monoclinic zirconium dioxide, Cl–La defect pair (Cl_{O}–La_{Zr}), charge 0, on the O site with 3 Zr at 2.05 to 2.16 Å, atom: O with 2 Zr at 1.98 to 2.14 Å and 1 La at 2.25 Å, 2.2 Å from the defect | r2SCAN ΔSCF (remark: such values missed their lab check) | O 1s BE shift referenced to the same crystallographic site in the pristine host -0.27 eV | ΔEB(O 1s) relative to the perfect-crystal O site average -0.50 eV | O 1s BE shift due to initial-state effects, relative to the same lattice site in the pristine bulk -0.28 eV | screening contribution to the O 1s binding-energy shift with respect to the corresponding site in the pristine crystal 0.01 eV
first intermediate in the aqueous cleavage of the Ge-Ge bond of Ge(OH)2F-GeH3 (a cluster model of germanium) by OH⁻, 3 further explicit waters, etchant at 1 mol/L, associative path; at this point: adduct | ωB97M-V/SMD//B3LYP-D4 | Wiberg bond order between the central Ge and the leaving Ge 0.89 | charge of the central Ge in Knizia's intrinsic atomic orbital scheme 1.37 e | leaving-germanium IAO charge 0.23 e
magnesium and hafnium co-doped GaN, hexagonal BN-like polymorph with planarity enforced, 8.33% and 8.33% of cation sites respectively, epitaxially strained to the (0001) plane of the wurtzite phase at +2% biaxial strain, single Ga40Mg4Hf4N48 SQS | HSE06 on r2SCAN+rVV10 geometries (remark: not checked against measurements) | ΔEv (Ev minus that of the wurtzite film, anion-referenced) 0.50 eV | lowest unoccupied eigenvalue with the wurtzite film's set to zero (anion alignment) 0.29 eV
(101) surface of α-cristobalite SiO2 with 4.9 Q³ silanols/nm², band of the O-H stretch of weakly hydrogen-bonded OH bonded to Si (one mode per cell) at the reacting site before the step Hf-O-H* + ZnEt2 → Hf-O-ZnEt* + C2H6 (earlier: HfCl4 binds at O-H and loses Cl as HCl, then H2O replaces the grafted group's Cl with OH, releasing HCl (three times)), in-plane cell area of 1.6 nm² | DFT-PBEsol | average length of the stretching bonds 0.978 Å
gaseous SiMe2(CF3), name: dimethyl(trifluoromethyl)silicon | binary-encounter-Bethe (BEB) theory on Hartree-Fock orbitals with an ωB97M-V threshold (remark: this method missed its lab check) | maximum total electron-impact ionization cross section 12.5 Å²
amorphous 3:2:1 indium-gallium-zinc oxide, Ga atom (bonded to 4 O; 3.65 Å from the defect) at an O vacancy (charge 0; the missing O was bonded to 2 In, 1 Ga and 1 Zn; nearest metals In at 1.7 Å, Ga at 1.8 Å, Zn at 2.2 Å, In at 2.4 Å and In at 3.4 Å) | LAK on r2SCAN geometries (remark: such values missed their lab check; a learned potential made the glass) | ⁷¹Ga quadrupolar coupling constant C_Q 9.1 MHz
clean tantalum (110) surface, ordered monolayer of the carboxylic acid C7H5F9O2 (R-COOH → RCOO* + ½ H2, R = 1H,1H,2H,2H-perfluorohexyl) | BEEF-vdW on rev-vdW-DF2 geometries (remark: not checked against measurements; a small difference, which magnifies errors; at one density or more, a carboxylate has bent over, and binds through its carbon too) | reaction energy ΔEr per molecule inserted into the monolayer (from 2.61 to 3.26 molecules/nm², negative if downhill) -5.1 eV | reaction energy ΔEr per molecule inserted into the monolayer (from 3.26 to 3.72 molecules/nm², negative if downhill) -2.1 eV
Ho-substituted m-phase HfO2 (P21/c) with a Ho cation fraction of 18.8% and a compensating O-vacancy fraction of 4.69%, fully relaxed, single Hf26Ho6O61 SQS | r2SCAN+rVV10 | mean qB(Ho) 2.20 e | mean qB(Hf) 2.71 e | mean qB(O) -1.37 e
H-terminated Si0.5Ge0.5(100)-(2×1) with one H per dimer atom, etch step (*Ge)(*GeH)(*Si)Si(OH) + H2O(g) → (*Ge)(*Si)Si(OH)2 + *GeH2 (H2O breaking the Si-Ge dimer bond), scission of the 2.46 Å bond at the Si center initially coordinated by one O (1.66 Å), one Si (2.36 Å) and two Ge (2.40, 2.46 Å), 1.22 nm² cell | HSE06-D3(BJ)//r2SCAN+rVV10 (remark: not checked against measurements; one random arrangement of the alloy) | E_ads of the reactant (negative if bound) -0.50 eV
calcium and silicon co-doped GaN, hexagonal BN-like polymorph with planarity enforced, 8.33% and 8.33% of cation sites respectively, epitaxially strained to the (0001) plane of the wurtzite phase at 0% biaxial strain, single Ga40Ca4Si4N48 SQS | r2SCAN+rVV10 (remark: not checked against measurements) | total energy difference with respect to the wurtzite-phase film 547.3 meV per formula unit
CuAl2 (space group I4/mcm), free-standing 0.75 nm thick (101) film, 12 atomic layers, both faces Al-terminated and cut 0.34 Å above the next Cu layer, with 4.3 Cl atoms/nm² adsorbed in an ordered layer on the top face | DFT-r2SCAN | separation of atomic planes 1 and 2 from the top after relaxation 0.163 Å | separation of atomic planes 2 and 3 from the top after relaxation 0.500 Å | separation of atomic planes 3 and 4 from the top after relaxation 1.082 Å
Mn substituting for Sc at the coincidence interface of Al3Sc(111) with Ru(0001), one solute atom per 0.87 nm², matched at 3:13 surface cells, rotated by 16.1°, Ru strained by 2.7% and 2.7% | DFT-r2SCAN (remark: not checked against measurements; an idealized interface, with no sites tried inside the Ru) | min E_seg vs. substitutional solute in bulk Al3Sc (E_seg < 0: segregation favored) -0.75 eV